We ran HSE06+SOC on ScNbNi2Sn2 in R3m and found that its a-axis electrical conductivity per relaxation time σ/τ of the undoped material at room temperature is 6e-05 ×10¹⁸ per Ω m s, its a-axis electrical conductivity per relaxation time σ/τ of the undoped material at 600 K is 0.055 ×10¹⁸ per Ω m s, its a-axis electrical conductivity per relaxation time σ/τ of the undoped material at 900 K is 0.65 ×10¹⁸ per Ω m s, its c-axis electrical conductivity per relaxation time σ/τ of the undoped material at room temperature is 3.5e-05 ×10¹⁸ per Ω m s, its c-axis electrical conductivity per relaxation time σ/τ of the undoped material at 600 K is 0.033 ×10¹⁸ per Ω m s and its c-axis electrical conductivity per relaxation time σ/τ of the undoped material at 900 K is 0.39 ×10¹⁸ per Ω m s.

When CrAl₃S₆ in R3 (T/K = 600) is calculated with r2SCAN, the lattice thermal conductivity κL of an individual 100 nm crystallite along the a axis is 3.2 W/m·K, the lattice contribution to the thermal conductivity along b within one grain of size 100 nm is 3.2 W/m·K and the c-axis lattice thermal conductivity of a single 100 nm grain is 2.1 W/m·K.

When p-type conduction in Mo₄Y₂O₁₅ in P2₁/c is calculated with r2SCAN+SOC (remark: The holes are so heavy that they may hop rather than move in bands, which the calculation assumes), the Seebeck coefficient α for a doping density of 1e+18/cm³ at 600 K is 808 μV/K, the Seebeck coefficient α for a doping density of 1e+19/cm³ at 600 K is 610 μV/K, the Seebeck coefficient α for a doping density of 1e+20/cm³ at 600 K is 412 μV/K and the Seebeck coefficient α for a doping density of 1e+21/cm³ at 600 K is 214 μV/K.

When ZnLi₂GeO₄ in Pc is calculated with r2SCAN, the Li RMS displacement per axis at 298 K is 0.104 Å, the Zn RMS displacement per axis at 298 K is 0.085 Å, the Ge RMS displacement per axis at 298 K is 0.071 Å and the O RMS displacement per axis at 298 K is 0.085 Å.

We ran r2SCAN on AlLu₃O₆ in Cmc2₁ (T/K = 300) and found that its lattice thermal conductivity κL of an individual 100 nm crystallite along the a axis is 3.2 W/m·K, its lattice contribution to the thermal conductivity along b within one grain of size 100 nm is 2.8 W/m·K and its c-axis lattice thermal conductivity of a single 100 nm grain is 4.3 W/m·K.

When α-VO₄Te (T/K = 300) is calculated with r2SCAN+U, the frequency at 50% cumulative lattice thermal conductivity is 55 cm⁻¹ and the frequency at 90% cumulative lattice thermal conductivity is 178 cm⁻¹.

When WMoS4 in Amm2 is calculated with r2SCAN+rVV10 and r2SCAN, the hole Fröhlich coupling constant is 0.009, the binding energy E_pol of a hole polaron is 0.38 meV, the hole-polaron mass m_pol is 0.76 m_0 and the average energy of the polar longitudinal-optic modes is 42 meV.

When NbAgS₃ in Cmcm is calculated with r2SCAN, the average second-order on-site IFC of Ag atoms is 65 N/m, the average second-order on-site IFC of Nb atoms is 273 N/m and the average second-order on-site IFC of S atoms is 151 N/m.

We ran r2SCAN+U+rVV10 on MgNi3F8 in R-3m and found that its Mg RMS displacement per axis at 0 K is 0.055 Å, its Ni RMS displacement per axis at 0 K is 0.042 Å and its F RMS displacement per axis at 0 K is 0.058 Å.

We ran r2SCAN+rVV10 on AlInTe₂ in I4/mcm (remark: has imaginary modes; may be too low, without LO-TO splitting) and found that its maximum phonon frequency is 347 cm⁻¹.

When Cd₂Na₃SbO₆ in C2/m is calculated with r2SCAN, the Na RMS displacement per axis at 0 K is 0.065 Å, the Cd RMS displacement per axis at 0 K is 0.036 Å, the Sb RMS displacement per axis at 0 K is 0.030 Å and the O RMS displacement per axis at 0 K is 0.055 Å.

When Ba3InS4Cl in I4/mcm (at 300 K) is calculated with r2SCAN+rVV10, the heat-carrier mean free path (median) is 10 nm, the median group velocity of heat-carrying phonons is 2.0 km/s and the median relaxation time of heat-carrying phonons is 3.8 ps.

We ran HSE06+SOC on p-type conduction in polar orthorhombic ZrO₂ and found that its Seebeck coefficient α for a doping density of 1e+18/cm³ at room temperature is 612 μV/K, its Seebeck coefficient α for a doping density of 1e+19/cm³ at room temperature is 415 μV/K, its Seebeck coefficient α for a doping density of 1e+20/cm³ at room temperature is 229 μV/K and its Seebeck coefficient α for a doping density of 1e+21/cm³ at room temperature is 106 μV/K.

We ran r2SCAN+rVV10 on CdS in P4₂/mnm and found that its maximum phonon frequency is 327 cm⁻¹, its highest LO phonon frequency at Γ is 320 cm⁻¹, its mean phonon frequency is 172 cm⁻¹, its Debye temperature from the mean lattice vibrational frequency is 330 K, its largest phonon band gap is 21 cm⁻¹ and its zero-point vibrational energy (ZPVE) is 32.0 meV atom⁻¹. In experiments on CdS (wurtzite, P63mc), the zone-centre LO phonon is 307 cm⁻¹ (E1, Raman spectroscopy) and the Debye temperature is 215 K (calorimetric, low-temperature limit).

We ran r2SCAN on CuYCaTeS₂ in Cmcm (T/K = 300) and found that its lattice thermal conductivity κL of an individual 100 nm crystallite along the a axis is 3.0 W/m·K, its lattice contribution to the thermal conductivity along b within one grain of size 100 nm is 1.1 W/m·K and its c-axis lattice thermal conductivity of a single 100 nm grain is 2.5 W/m·K.

We ran r2SCAN on LaOTeSe₂ in P4/nmm and found that its E_f is -1.73 eV per atom.